Computed values

crystal; space group; system; theory; result; expt.
β-gallium monotelluride; -; -; rev-vdW-DF2; "lattice constant a 4.104 Å; lattice constant c 16.90 Å; density 5.319 g/cm³; mean distance to the nearest neighbour 2.572 Å; mean spacing of the layers 8.449 Å"; "a = 4.06, c = 16.96 Å (GaS type); GaTe (monoclinic, C2/m): density 5.44 g/cm³"
W2S3Se; P2/m, #10; isolated sheet, 2-layer-thick film; PBE+D3(BJ); hole mass (harmonic mean over directions) 1.121 m_e; -
YScInN3 (11-20) surface; P3m1, #156; film thickness 5.0 Å; DFT-r2SCAN; electron affinity 2.9 eV; -
Li4NH; I41/a; (001) surface, 4.9 Å film; DFT-PBEsol; electron affinity 1.4 eV; -
MgHgSeTe; R3m, #160; -; PET-OMat-S (machine-learned potential); "elastic constant C44 12.01 GPa; Poisson's ratio (Hill average) 0.335"; -
quicksilver; P6/mmm, #191; -; DFT-PBE; "lattice constant a 5.608 Å; lattice constant c 3.303 Å"; -
NbWC2; P4/mmm, #123; -; DFT-PBE; density of states within about 0.4 eV of the Fermi level 0.417 states/eV per atom; -
Zr4Pd2O; Fd-3m; F substituting for O, 1 in 4; RPBE; density of states within about 0.4 eV of the Fermi level 1.009 states/eV per atom; -